Cd2Zn5I12 (P21/m) by r2SCAN+rVV10 -> magnetic moment per atom 0.00 μB per atom
Rh2InGa (P4/mmm, #123) by revTPSS -> theoretical density 10.97 g/cc, Fermi-level density of states 0.31 per eV per atom
CsTi9Sb6Te6 (P-31m, #162) by r2SCAN+rVV10 -> theoretical density 5.38 g/cc, energy relative to competing phases 29 meV/atom, E_coh per atom 4.22 eV atom⁻¹, Fermi-level density of states 0.61 per eV per atom
Sc2SeS (R-3m, #166) by LDA -> theoretical density 4.69 g/cc, energy relative to competing phases 50 meV/atom, Fermi-level density of states 0.48 per eV per atom
TcSn16Ge8Si7 (P-4) by r2SCAN -> theoretical density 5.10 g/cc, E_coh per atom 3.64 eV atom⁻¹
Ge3AsTe4 (R-3m) by r2SCAN+D4 -> magnetic moment per atom 0.00 μB per atom
CuMgSbO4 (Imma) by r2SCAN -> modulus of rigidity 52 GPa, Young's modulus 137 GPa
KGaTe2 (I4/mcm, #140) by HSE06 -> theoretical bandgap 1.44 eV